Computed values

- hexagonal indium carbide (InC) in No. 194: PBEsol average volume per atom 15.9 Å³ per atom
- orthorhombic titanium tantalum oxide (TiTaO4) in No. 65: PET-OMat-S (machine-learned potential) average volume per atom 11.5 Å³ per atom